First-principles data

* monoclinic Cs3Ta2S11 (cesium tantalum sulfide) (space group P21/c, No. 14): r2SCAN+rVV10 average Cs Bader charge 0.84 e, average Ta Bader charge 2.09 e, average S Bader charge -0.61 e
* monoclinic Y4BiTeSe2 (space group P2/m, No. 10): r2SCAN+rVV10 average Y Bader charge 1.67 e, average Bi Bader charge -1.73 e, average Te Bader charge -1.49 e, average Se Bader charge -1.73 e